MnFe2 (P-3m1), -1% biaxial strain in the (0001) plane / MEAM (force field) / energy relative to the unstrained cell: 2.471 meV/atom / mean in-plane stress, positive in tension: -3.364 GPa
MgScSe₂I (I4̄m2), +2.25% shear strain between [001] and [100] / PET-OMAD-S (machine-learned potential) / energy relative to the unstrained cell: 0.568 meV/atom / shear stress: 0.246 GPa
Ti₄CN₃ (Pmmm), -3% biaxial strain in the (010) plane, other dimensions held / PET-MAD-S 1.6 (machine-learned potential) / energy relative to the unstrained cell: 38.34 meV/atom / mean in-plane stress, positive in tension: -22.75 GPa
AlN, 2D sheet, +1.6% biaxial strain in its plane / rev-vdW-DF2 / energy relative to the unstrained cell: 13.40 meV/atom / mean in-plane stress, positive in tension: 3.089 N/m
TaNi₃ (Pmmn), +1.5% uniaxial strain along [001], other dimensions held / SevenNet-0 (machine-learned potential) / energy relative to the unstrained cell: 2.603 meV/atom / uniaxial stress, positive in tension: 4.429 GPa
SnSi₂O₆ (C2), +2.4% biaxial strain in the (100) plane / SevenNet-l3i5 (machine-learned potential) / energy relative to the unstrained cell: 3.098 meV/atom / mean in-plane stress, positive in tension: 1.389 GPa
Ti2NbVO8 (Immm), -0.8% biaxial strain in the (010) plane / PET-OMat-S (machine-learned potential) / energy relative to the unstrained cell: 2.331 meV/atom / mean in-plane stress, positive in tension: -4.307 GPa
MgHg₂SeTe₂ (P3m1), +2.25% shear strain between [0001] and [11-20] / DFT (LDA) (remark: doubtful: the cell may not be fully relaxed) / energy relative to the unstrained cell: 0.696 meV/atom
ordered MoS₀.₂₅Te₁.₇₅ (Pm), +2.4% shear strain between [100] and [001] / rev-vdW-DF2 / energy relative to the unstrained cell: 0.818 meV/atom / shear stress: 0.449 GPa
MgCd₂SSe₂ (Imm2), -1.2% biaxial strain in the (001) plane / DFT-PBE / energy relative to the unstrained cell: 1.244 meV/atom / mean in-plane stress, positive in tension: -0.561 GPa
GeSi₂N₄ (P2₁/m), +2% biaxial strain in the (001) plane, other dimensions held / GFN1-xTB (tight binding) / energy relative to the unstrained cell: 11.16 meV/atom / mean in-plane stress, positive in tension: 7.266 GPa
Ti5C2N3 (C2/m), +1.5% biaxial strain in the (001) plane, other dimensions held / PET-OMat-S (machine-learned potential) / energy relative to the unstrained cell: 8.201 meV/atom / mean in-plane stress, positive in tension: 8.658 GPa
InP, -1.2% biaxial strain in the (001) plane / GFN1-xTB (tight binding) / energy relative to the unstrained cell: 1.872 meV/atom / mean in-plane stress, positive in tension: -0.954 GPa
Li₂TaNbO₆ (R3), +2.4% uniaxial strain along [11-20] / PET-OMat-S+D3(BJ) (machine-learned potential) / energy relative to the unstrained cell: 3.380 meV/atom / uniaxial stress, positive in tension: 4.267 GPa
HfSiC₂ (P3m1), -3% biaxial strain in the (0001) plane / PET-MAD-S 1.6 (machine-learned potential) / energy relative to the unstrained cell: 28.57 meV/atom / mean in-plane stress, positive in tension: -12.43 GPa
GaAlO₃ (R3̄), -3% uniaxial strain along [11-20] / MACE-MPA-0 (machine-learned potential) / energy relative to the unstrained cell: 8.426 meV/atom / uniaxial stress, positive in tension: -9.498 GPa
SnSi₂Ge₃ (P3m1), +1% biaxial strain in the (0001) plane / DFT (r2SCAN) / energy relative to the unstrained cell: 2.285 meV/atom / mean in-plane stress, positive in tension: 1.623 GPa
Zn2NCl (P3m1), +2% biaxial strain in the (0001) plane / PBE+D3(BJ) / energy relative to the unstrained cell: 7.414 meV/atom / mean in-plane stress, positive in tension: 3.512 GPa
KNaTiO₃ (C2/c), -1.5% uniaxial strain along [010] / DFT-PBEsol / energy relative to the unstrained cell: 1.011 meV/atom / uniaxial stress, positive in tension: -1.362 GPa
ordered W₀.₅Mo₀.₅Te₂ (P3̄m1), +2% biaxial strain in the (0001) plane / rev-vdW-DF2 / energy relative to the unstrained cell: 9.100 meV/atom / mean in-plane stress, positive in tension: 2.840 GPa
Ga₂NP (P3m1), -3% biaxial strain in the (0001) plane / DFT-PBEsol / energy relative to the unstrained cell: 20.76 meV/atom / mean in-plane stress, positive in tension: -7.501 GPa
Sr2HfTiO6 (Amm2), +1.2% shear strain between [001] and [100] / PET-MAD-S 1.6 (machine-learned potential) / energy relative to the unstrained cell: 0.489 meV/atom / shear stress: 0.985 GPa
Ruddlesden–Popper Sr₃Ir₂O₇ (Ccce), -1% uniaxial strain along [100] / DFT (r2SCAN) / energy relative to the unstrained cell: 0.556 meV/atom / uniaxial stress, positive in tension: -1.272 GPa
Al5BN6 (R3), +1% biaxial strain in the (0001) plane, other dimensions held / PET-OMAD-S (machine-learned potential) / energy relative to the unstrained cell: 3.316 meV/atom / mean in-plane stress, positive in tension: 5.333 GPa